Computed values

crystal	space group	system	functional	density of states within about 0.4 eV of the Fermi level [states/eV per atom]
Au₃Cu₅Sn₈	#6	+3% uniaxial strain along [001], other dimensions held	DFT-r2SCAN	0.316